Simulation summary

compound; system; functional; remark; Fermi contact hyperfine constant for ¹⁹F [MHz]; anisotropic ¹⁹F hyperfine constant b (A∥ = a + 2b) [MHz]
low quartz (silicon dioxide); P on the Si site neighboring F on the O site, charge -1, spin 1/2, about C1 symmetry, nucleus: F with 1 Si at 1.69 Å, part of the defect, 2.64 Å from the atom with the most spin; r2SCAN on HSE06 geometries; "this charge is never the stable one; in a test radical the isotropic part was over 25% off the all-electron value"; 151; 66.6